Formula  Symmetry  System  Functional  Result
Be<sub>4</sub>CoS<sub>5</sub>  I-4, #82  -  DFT-r2SCAN  K<sub>0</sub> 93 GPa
K2Cd3Bi4  Cmce  -  DFT-r2SCAN  ρ<sub>calc</sub> 7.35 g/cm^3; E<sub>hull</sub> (compound itself excluded from the hull) 87 meV/atom; cohesive energy E<sub>c</sub> 1.77 eV/atom; density of states at the Fermi energy 0.53 per eV per atom
ScCu2Si2  I4/mmm  -  DFT-PBE  E<sub>form</sub> -0.50 eV/atom
MgRh<sub>2</sub>P<sub>2</sub>  P3<sub>2</sub>21, #154  -  DFT-r2SCAN  net spin moment 0.00 μ_B/atom
NiTa<sub>2</sub>Se<sub>2</sub>S<sub>3</sub>  Cmcm, #63  -  r²SCAN+rVV10  ρ<sub>calc</sub> 6.75 g/cm^3
Ag<sub>3</sub>Co<sub>2</sub>F<sub>7</sub>  P1, #1  start: HSE06  DFT (HSE06)  E<sub>g</sub> (HSE06 starting point for G₀W₀) 2.49 eV
BiTh<sub>2</sub>ON  Cmme, #67  -  r²SCANh  calculated band gap 1.10 eV
B<sub>2</sub>P  R32, #155  -  DFT-PBE  net spin moment 0.00 μ_B/atom
V<sub>3</sub>BC  Cmcm, #63  -  DFT-r2SCAN  calculated band gap 0.00 eV
ilmenite ZnSnO<sub>3</sub>  -  -  DFT-r2SCAN  E<sub>form</sub> -1.72 eV/atom
MnPt  P4/mmm, #123  -  DFT-PBE  ρ<sub>calc</sub> 14.19 g/cm^3; E<sub>hull</sub> (compound itself excluded from the hull) -129 meV/atom; cohesive energy E<sub>c</sub> 5.19 eV/atom; density of states at the Fermi energy 0.13 per eV per atom
LiCaH<sub>3</sub>  Pm-3m, #221  -  DD-RSH-CAM  calculated excess of the smallest direct bandgap over the fundamental bandgap at the DD-RSH-CAM level 1.59 eV